First-principles data

reaction VO2(g) + e⁻ → VO⁺(g) + O(g) + 2e⁻ by PBE0-D3(BJ)//ωB97X-D3(BJ) (remark: not checked against measurements) => thermochemical threshold Eth(0 K) 12.63 eV
hydroxylated α-cristobalite SiO2(101) (4.9 OH/nm², single silanols), etch step (*CH2)(*O)2SiF + HF(g) + HF(g) → (*CH2)(*O)SiF2 + *OH + HF(g) (HF breaking the Si-O back bond, with a second HF as the proton's relay; CH2 in place of one of the site's O neighbours), in-plane cell area of 1.63 nm² by transition-state theory on HSE06-D3(BJ)//r2SCAN+rVV10 with a CCSD(T) cluster correction (remark: r2SCAN+rVV10 missed its lab check on barriers; a higher saddle may lie on the way) => log10 of the elementary-step rate constant in s⁻¹ from the adsorbed state at T = 25 °C -21.0, log10 of the elementary-step rate constant in s⁻¹ from the adsorbed state at T = 250 °C -6.9, log10 of the elementary-step rate constant in s⁻¹ from the adsorbed state at T = 600 °C 0.5